First-principles data

With r2SCAN molecular dynamics, we obtain for the recoil ejection of F from the surface of H-terminated Si0.5Ge0.5(100)-(2×1), one H per dimer atom, with F replacing H at 4.9 nm⁻² (PKA: outermost F with 1 F–Si bond to the surface, direction: outward normal, cell: 1.22 nm², temperature: 0 K) (remark: not checked against measurements; it's so stretched that it may come apart) an outward kinetic energy left to the F3Si once it has escaped (estimated after a recoil of 9.189 eV) of 0.80 eV.